DFT results

With r2SCAN (Freysoldt), we obtain for threefold vacancy in HfO2 at Δμ(O) = −2 eV (remark: Fermi level 2 eV below the conduction edge) a defect formation energy of 3.87 eV.